First-principles data

At the r2SCAN+rVV10 level, the reaction Y-O + H2 → Y-H + H-O of one molecule with one Y-O bond in Y2O3 in the amorphous state (at one 2.29 Å bond picked for a low transition state, with the attacked Y bonded to 6 O, and the leaving O to 3 Y at angles of 104° and 151° to the bond, in the product) (remark: a learned potential made the glass; other bonds change too; the attacked bond doesn't fully break) shows a distance of the departing oxygen atom from the attacked yttrium atom of 2.51 Å, an Y–H attack distance (target atom to the attacking atom of the molecule) of 2.36 Å, an internuclear distance r between the attacking and transferred H atoms of the molecule of 1.45 Å and an O(leaving)–H(transferred) distance of 1.00 Å.